Simulation summary

compound, space group, case, method, remark, result
BiSb3Te6, R3m, point defect Hf_{Sb}, a hydrogen-like model (on r2SCAN+rVV10's band mass), a hydrogen-like estimate, "HSE06 donor ionization energy 0.00 eV; distance of the deepest charge transition level from the closer band edge, calculated with HSE06 0.00 eV"
Mg3Ag2, I4/mmm, -, r2SCAN, -, calculated density 5.09 g/cm3; formation energy ΔE_cp relative to the most competing phases 6 meV per atom; atomisation energy per atom 2.35 eV atom⁻¹; N(E_F) 0.26 per eV per atom
double perovskite Ba2MnWO6, Fm-3m, (111) surface, r2SCAN, "on (111), O next to Ba and Mn, H to Ba, Mn and O", r2SCAN activation energy for dissociation of adsorbed H2O 0.16 eV
Zr3Co(01-14) surface, P-3m1, -, r2SCAN, perhaps lowered by a distortion, γ_surf 1.42 J/m^2
K3GeTe3, C2/c, -, r2SCAN+rVV10, -, elongation of the crystal's equilibrium form 1.11; flatness of the Wulff construction 1.059; surface area fraction of the dominant form on the equilibrium crystal shape 34 %; mean specific surface energy of the Wulff polyhedron 0.31 J/m^2; formation energy E_f of 5 nm NPs -0.857 eV atom⁻¹; sphericity of the Wulff shape 0.91
YAu, Cmcm, -, r2SCAN+rVV10, -, formation energy per atom -0.94 eV atom⁻¹
brownmillerite Ca2Al2O5, -, -, HSE06, -, calculated E_g^dir 5.33 eV
SbB3O6, C2, wavelength: 546, HSE06 with independent particles, -, "α_HSE06(546 nm) 0 per μm; electronic dielectric constant ε_∞ (HSE06, IPA) 3.16; HSE06 Abbe number 42.7"